{"formula": "O vacancy near the amorphous HfO2/amorphous InGa3Zn2O8 interface", "case": "site with 3 Ga and 1 Zn neighbors in amorphous InGa3Zn2O8, 6.3 Å away from interface 2", "xc": "TASK", "remark": "one site in one model; a nearby site is lower; a lower state of another sort isn't counted; a lower structure may be missing; the same calculation in HSE06 missed its lab check", "ε(+2/0) − E_VBM, a-InGa3Zn2O8 [eV]": 1.28}
{"formula": "near-interfacial V_O defect with one H atom added, a-Al2O3 on a-InGa3Zn2O8", "case": "0.8 Å deep in a-InGa3Zn2O8, measured from interface 2", "xc": "HISS", "remark": "one site in one model; one charge is only metastable; the glass itself may hold the carrier; the passivant doesn't stay bonded at the defect; includes a wider rearrangement of the stack; the same calculation in HSE06 missed its lab check", "ε(+3/+1) − E_VBM, a-InGa3Zn2O8 [eV]": 3.97}